{"formula": "0.25 ML O(hcp)/Ru(0001)-(2×2)", "case": "S atom (bonded to 2 C, and to Ru of the surface) of intact adsorbed thiophene, adsorption density 0.99 nm⁻²", "xc": "RPBE ΔSCF on r2SCAN+rVV10 geometries", "remark": "not checked against measurements; partly dissociated, with a bond stretched by over 18%; a bond of the surface opens", "core-level S 2p3/2 binding-energy shift (relative to S bonded to 2 C in gaseous thiophene, after adding the adsorbate-free surface's work function) [eV]": -2.29}
{"formula": "amorphous TiO2 with 4.1 OH/nm²", "case": "reaction [C2H5O]* + HfCl4 → Cl* + [C2H5O]HfCl3 at a full inhibitor layer of ethanol (bound by EtOH + OH* → C2H5O* + H2O; 4.1 per nm²), less one molecule per cell,, supercell area of 1.46 nm²", "xc": "r2SCAN+rVV10", "remark": "not checked against measurements; in the adsorbed product the ligand only bridges to the surface; one patch of a glass that a learned potential made", "energy of the adsorbed products relative to the separated reactants [eV]": -1.89}
{"formula": "the reaction cyclo[C(CH2CH3)(SiCl3)CHCHCHCH]* → cyclo[C(CH2CH3)(SiCl2)CHCHCHCH]* + Cl* on Si-terminated NiSi2(111)", "xc": "rev-vdW-DF2", "Si–Cl distance in the transition state, breaking bond [Å]": 2.85, "transition-state imaginary-mode wavenumber with immobile slab atoms, sign dropped [1/cm]": 106, "Bader charge on the adsorbate in the transition state (net) [e]": -1.59, "ZPE correction to the forward barrier [eV]": -0.06}
{"formula": "amorphous ternary oxide containing indium and gallium in a mole ratio of 2 to 1", "case": "O atom (bonded to 2 In and 2 Ga; 2.64 Å from the defect) at an O vacancy (charge +2; the missing O was bonded to 3 In and 1 Ga; nearest metals Ga at 2.1 Å, In at 2.2 Å, In at 2.6 Å, In at 2.6 Å and Ga at 3.3 Å)", "xc": "LAK on r2SCAN geometries", "remark": "such values missed their lab check; a learned potential made the glass", "¹⁷O quadrupole coupling C_Q (eQV_zz/h) [MHz]": 1.93}
{"formula": "cubic GaAs (gallium(III) arsenide)", "sg": "F-43m", "case": "substitutional Mg on the Ga site at the As core of the Lomer edge dislocation, Burgers vector 1/2⟨110⟩, line along ⟨110⟩, glide plane (001), core structure: 5/7 ring, one defect per 16.0 Å of line", "xc": "r2SCAN", "remark": "this method missed its lab check in Si; includes the potential of a charged line, which depends on the cell; the crystal between the cell's cores is strongly sheared", "binding energy to the dislocation (positive = attractive) at a Fermi level 0.24 eV above the VBM [eV]": 1.23, "binding energy to the dislocation (positive = attractive) at a Fermi level 0.37 eV above the VBM [eV]": 1.23}
{"formula": "a-InGaZnO (In:Ga:Zn = 5:1:6)", "case": "O atom (bonded to 1 In and 3 Zn; 3.76 Å from the defect) at an O vacancy (charge 0; the missing O was bonded to 2 In and 2 Zn; nearest metals In at 1.6 Å, Zn at 1.8 Å, Zn at 2.1 Å, In at 2.3 Å and Ga at 3.7 Å)", "xc": "HSE06 on r2SCAN geometries", "remark": "such values missed their lab check; a learned potential made the glass; the sign means little, as η is near 1", "¹⁷O quadrupole coupling C_Q (eQV_zz/h) [MHz]": 1.90}
{"formula": "F substituting for O in a stack of orthorhombic Hf0.5Zr0.5O2 sandwiched between TiN(111) electrodes", "case": "1.1 Å from the outermost atomic plane of the electrode at interface 1, coordinated by 3 Ti and 1 Zr, 6.3×10¹³ cm⁻²", "xc": "r2SCAN", "remark": "one site in one model; includes another atom's leaving its site; not checked against measurements", "formation energy with EF at the electrode Fermi level, relative to F2 and O2 molecules [eV]": 0.71}
{"formula": "surface reaction SiCl3N(C(CH3)(NCH(CH3)2))(CH(CH3)2)(ads) → iPr-amd(ads) + SiCl3(ads) on CoSi2(111) with Si termination", "case": "iPr-amd: N,N'-diisopropylacetamidinate", "xc": "rev-vdW-DF2", "remark": "this method missed its lab check; a lower, chelated state may have been missed; a lower path, on which other bonds change too, may exist", "Ea from the adsorbed reactant [eV]": 2.17}
{"formula": "amorphous InGaZnO4", "case": "O atom (bonded to 1 In, 1 Ga and 2 Zn at 1.88 to 2.14 Å), defect-free, quenched sample 6", "xc": "HSE06 on r2SCAN geometries", "remark": "such values missed their lab check; a learned potential made the glass", "¹⁷O quadrupole coupling C_Q (eQV_zz/h) [MHz]": 2.32}
{"formula": "CH2NH(ads) → CHNH(ads) + H(ads) on CoSi(100) with mixed Co/Si termination", "xc": "rev-vdW-DF2", "remark": "not checked against measurements", "surface reaction energy ΔE, each adsorbate in its own cell [eV]": 0.53}
{"formula": "cubic indium(III) arsenide", "sg": "F-43m", "case": "F in an interstitial position (F_i), charge state -1, free-carrier scattering neglected, defect concentration 1 × 10²⁰ cm⁻³", "xc": "r2SCAN + T-matrix and Boltzmann transport", "remark": "this method missed its lab check on dopants that give free carriers; the defect's scattering is probably a little low; the host's gap nearly or wholly closes in this functional", "average phonon-defect scattering rate at 0.5 THz [ns⁻¹]": 0.073, "average phonon-defect scattering rate at 1 THz [ns⁻¹]": 2.6, "average phonon-defect scattering rate at 1.5 THz [ns⁻¹]": 48, "average phonon-defect scattering rate at 2 THz [ns⁻¹]": 26}
{"formula": "a-Si3N4 with 4.3 NH2/nm² and 4.3 NH/nm²", "case": "C atom (in CH3; bonded to 3 H, and to Si of the surface) of reacted InMe3 (split into C2H6In (on N) and CH3 (on Si)), adsorption density 0.86 nm⁻²", "xc": "PBEsol ΔSCF on r2SCAN+rVV10 geometries", "remark": "not checked against measurements; one small patch, and a learned potential made the glass; the surface is metastable, as it has a lower form; other products may be lower", "ΔBE(C 1s) vs. C bonded to 3 H and In in InMe3(g) [eV]": -1.16}
{"formula": "O-vacancy defect in an a-In-Ga-O film composition of In:Ga = 1:1 (atomic)", "case": "N = 180 atoms, sample 2", "xc": "DD-PBE0 + transition-state theory with r2SCAN prefactors", "remark": "a learned potential made the glass; not checked against measurements; corrected for the glass's own relaxation", "log10(D [cm²/s]) (q = +2, T = 100 °C)": -17.8, "log10(D [cm²/s]) (q = +2, T = 200 °C)": -14.4, "log10(D [cm²/s]) (q = +2, T = 300 °C)": -12.1, "log10(D [cm²/s]) (q = +2, T = 400 °C)": -10.6}
{"formula": "wurtzite GaN co-doped with Zn (33.3% of cation sites) and Ta (16.7% of cation sites)", "case": "fully relaxed, single Ga24Zn16Ta8N48 SQS, single domain", "xc": "PBEsol", "remark": "not checked against measurements", "elastic modulus C11 [GPa]": 267, "elastic modulus C12 [GPa]": 124, "elastic modulus C13 [GPa]": 102, "elastic modulus C33 [GPa]": 239, "elastic modulus C44 [GPa]": 64}
{"formula": "amorphous ternary oxide containing gallium and zinc in a mole ratio of 1 to 2", "case": "Ga atom (bonded to 4 O; 2.62 Å from the defect) at interstitial H (charge -1; as a hydroxyl; nearest metals Zn at 2.3 Å, Zn at 2.4 Å, Ga at 2.6 Å, Ga at 2.6 Å and Ga at 2.9 Å)", "xc": "HSE06 on r2SCAN geometries", "remark": "such values missed their lab check; a learned potential made the glass; metals trap two of the electrons, and in HSE06 such forms are almost never as stable as charge +1", "⁷¹Ga quadrupole coupling C_Q (eQV_zz/h) [MHz]": -10.5}
{"formula": "zinc-blende carborundum", "case": "C-site Ge (Ge_C), electrically neutral, 1x10^20 defects/cc", "xc": "HSE06 (partly with r2SCAN force constants) + T-matrix and Boltzmann transport", "remark": "the same calculation in r2SCAN missed its lab check; may not be converged in the phonon mesh", "lattice contribution to thermal conductivity at 300 K including boundary scattering with Lb = 20 nm [W/mK]": 29.8, "lattice contribution to thermal conductivity at 300 K including boundary scattering with Lb = 100 nm [W/mK]": 63.9, "lattice contribution to thermal conductivity at 300 K including boundary scattering with Lb = 1000 nm [W/mK]": 106}
{"formula": "yttrium replacing hafnium paired with a vacancy of oxygen at the 180-degree domain wall on (110) in polar orthorhombic (Pca21) Hf0.5Zr0.5O2", "case": "with the tetragonal pattern reversed and the polar layers in register, cations ordered in planes that alternate along c, charge +1, defect at (0, 0, 0) and (0.25, -0.25, -0.25) of the non-polar parent's cell, 3-fold O site, one defect per 74 Å² of wall, wall moving with oxygen crossing the cation plane", "xc": "HSE06 on r2SCAN+rVV10 geometries", "remark": "not checked against measurements; depends on the cell's width", "domain-wall propagation barrier in the absence of the defect, at equal wall area [eV]": 0.283}
{"formula": "product-side complex on the gas-phase ligand-exchange pathway from RhCl(CO)2 + AlI3 to RhI(CO)2 + AlClI2", "case": "in the singlet electronic state", "xc": "ωB97X-D3(BJ)", "S_rel (298 K, 1 bar, separated reactants as zero) [J/(mol K)]": -181.8, "length of the additional Rh-I bond between the two reactants [Å]": 2.66, "Mayer bond order of the additional Rh–I bond between the two reactants": 0.58, "sum of Hirshfeld atomic charges Σq over the fragment from reactant 1 [e]": -0.04}
{"formula": "aqueous cleavage of the Si-O bond of Si(OH)2(O⁻)-OSiH3 (a cluster model of SiO2 in an alkali) by H3PO4", "case": "3 additional explicit H₂O, etchant at 1 mol L⁻¹, associative reaction path", "xc": "PBE0-D3(BJ)/SMD//B3LYP-D4", "remark": "this method missed its lab check; the change with temperature is unreliable", "log10 of the pseudo-first-order Eyring rate constant per bond in s⁻¹ at 80 °C and 1 mol/L etchant": 2.5, "log10 of the pseudo-first-order Eyring rate constant per bond in s⁻¹ at 160 °C and 1 mol/L etchant": 4.1}
{"formula": "elementary step RhCl3* + H* → RhCl2* + HCl* on Al/Rh-terminated RhAl(110)", "xc": "optB88-vdW//rev-vdW-DF2", "remark": "the same calculation in rev-vdW-DF2 missed its lab check; only an estimate, as no saddle converged", "Ea relative to separately adsorbed reactants [eV]": 0.61}
{"formula": "OSG network (SiCOH) of composition Si27C18O45H54 with 1.5 silicon atoms per CH3 group", "case": "reaction Si-O + HF → Si-F + H-O of one molecule with one Si-O bond, pre-reactive complex, one typical scissile bond (1.63 Å), attack at Si bearing 3 O and 1 C, leaving-group O attached to 2 Si, angle at O of 148°", "xc": "r2SCAN+rVV10", "remark": "the glass is a bond-switching model", "net Bader charge of the silicon atom under attack [e]": 3.16, "Bader charge q(O) of the leaving atom [e]": -1.62, "Bader charge q of the F from the incoming molecule [e]": -0.80, "Bader charge of the transferred hydrogen [e]": 0.75}
{"formula": "the reaction cyclo[CH2CH2CH2CHCH2CH2CHCH]* → cod* + H* on Ir(211)", "case": "cod: 1,5-cyclooctadiene", "xc": "rev-vdW-DF2", "remark": "this method missed its lab check", "Ea from the adsorbed reactant [eV]": 0.21}
{"formula": "O loss from YOBr⁺ to give YBr⁺ in the gas phase", "xc": "ωB97M-V//ωB97X-D3(BJ)", "remark": "not checked against measurements", "dissociation energy (T = 0 K) [eV]": 4.31}
{"formula": "a-InGaZnO (In:Ga:Zn = 2:1:1)", "case": "In atom (bonded to 5 O; 3.84 Å from the defect) at an O vacancy holding one H (charge +1; as H on metal; the missing O was bonded to 2 In and 1 Ga; nearest metals In at 2.1 Å, In at 2.4 Å, Zn at 2.6 Å, Ga at 2.7 Å and Zn at 3.1 Å)", "xc": "r2SCAN", "remark": "not checked against measurements; a learned potential made the glass; without the cell's charged background, about 0.2 eV higher per unit of positive charge; with the core hole its sign may differ", "initial-state contribution to the In 1s binding energy shift from the average over In atoms in the defect-free film [eV]": 0.14, "In 1s binding energy shift in the initial-state approximation, relative to the same atom without the defect [eV]": 0.04}
{"formula": "the gas-phase dissociation CuCp(PMe3) → CuCp + PMe3", "xc": "PBE0-D3(BJ)//ωB97X-D3(BJ)", "remark": "not checked against measurements", "bond dissociation energy D_0 [eV]": 2.31}
{"formula": "Cr single atom on pristine 1H-phase MoSe2 monolayer, free-standing", "case": "relaxed adsorption geometry", "xc": "r2SCAN+rVV10", "remark": "this method missed its lab check", "distance of the atom from the monolayer mid-plane [Å]": 3.31}
{"formula": "polar Pca2₁ phase of Hf0.5Zr0.5O2 with 6.25 cat.% Ba and compensating vacancies on 3.12% of O sites", "case": "coherently strained (001) film, -2% biaxial, disorder represented by one Hf15Zr15Ba2O62 quasirandom cell, single ferroelectric domain, 1-axis long, 3-axis parallel to the fluorite-referenced polarization", "xc": "r2SCAN+rVV10", "C33 (clamped-ion) [GPa]": 418}
{"formula": "As dangling bond (backed by one Al, one Ga and one In) near the interface of Al2O3 on As-terminated In0.5Ga0.5As(001)", "case": "1.1 Å into the In0.5Ga0.5As from interface 1, the upper As-terminated (001) face of In0.5Ga0.5As against Al2O3, total charge 0, reaction: among the atoms of As• + H2O, a step that breaks O-H and forms As-H", "xc": "r2SCAN", "remark": "one path at one site in one model; a more direct path may be much lower; may include a change elsewhere in the stack; only H's modes are counted; not checked against measurements", "zero-point energy of the transition state minus that of the reactant state, with hydrogen [eV]": -0.169, "zero-point energy of the transition state minus that of the reactant state, with deuterium [eV]": -0.120, "change in reverse barrier height due to zero-point energy, H case [eV]": -0.097, "zero-point contribution to the barrier of the back reaction with deuterium [eV]": -0.068, "ZPE correction to ΔE_rxn with ordinary hydrogen (protium) [eV]": -0.073, "zero-point vibrational energy (ZPVE) correction to the energy of reaction, deuterium case [eV]": -0.052}
{"formula": "short-circuited RuAl(110)/Hf0.5Zr0.5O2(001)/RuAl(110) capacitor with a ferroelectric Pca2_1 film", "case": "8 cation planes thick, ordered alloy, CsCl-type RuAl strained to fit the film, abrupt single-domain model, polarization counted from cubic fluorite, polarized from bottom to top, with one O moved from the film's outermost layer into the electrode at the top interface, one per 79 Å², neutral cell, planes counted from the interface that the polarization points away from", "xc": "r2SCAN+rVV10", "remark": "not checked against measurements", "mean net Bader charge on the cations of cation layer 7 [e]": 2.66, "mean net Bader charge on the cations of cation layer 8 [e]": 2.28}
{"formula": "Sb occupying an interfacial Si site in the coincidence-matched Si-terminated CoSi2(111)/N-terminated WC-type TaN(0001) heterostructure", "case": "area per solute 0.86 nm², supercell with 7:12 surface cells, rotation angle 10.9°, in-plane strains in TaN of -2.2% and -2.2%", "xc": "r2SCAN", "remark": "not checked against measurements; an idealized interface, with no sites tried inside the TaN; a lower structure may exist; the clean interface may be only metastable; the conductor would break within itself first; the fracture surfaces are metastable", "free-surface segregation energy from a substitutional site in bulk CoSi2 (negative if bound), solute on the CoSi2 fracture surface [eV]": -2.38}
{"formula": "Si(110)/SiO2 system", "case": "Si dangling bond (backed by three Si, a centre of the Pb family) near the interface, 0.9 Å into the Si from interface 1, total charge 0, reaction: Si• + HCl → Si-Cl + H", "xc": "HISS + transition-state theory with a kT/h prefactor", "remark": "one path at one site in one model; the released atom ends up bonded, not free; not checked against measurements", "lg(kf/s⁻¹), ZPE-corrected, at 125 °C": 10.8, "lg(kf/s⁻¹), ZPE-corrected, at 400 °C": 11.9, "log10 of the ZPE-corrected reverse rate constant in s⁻¹ at 125 °C": -1.7, "log10 of the ZPE-corrected reverse rate constant in s⁻¹ at 400 °C": 4.5}
{"formula": "polar orthorhombic ZrO2 (space group Pca2_1) with 6.25% of the cations replaced by Gd and 6.25% by Ta", "case": "cell and ions relaxed to zero stress, single Zr28Gd2Ta2O64 SQS cell, single-domain state, 1 along the long axis, 3 along P measured from the fluorite phase", "xc": "r2SCAN+rVV10", "remark": "not checked against measurements", "piezoelectric charge coefficient (d33) [pm/V]": -3.0, "piezoelectric charge coefficient (d31) [pm/V]": -2.9, "piezoelectric charge coefficient (d32) [pm/V]": -3.0, "piezoelectric charge coefficient (d15) [pm/V]": -2.9, "piezoelectric charge coefficient (d24) [pm/V]": 9.1, "effective thin-film piezoelectric constant d33,f, clamped in plane, along c [pm/V]": -4.91}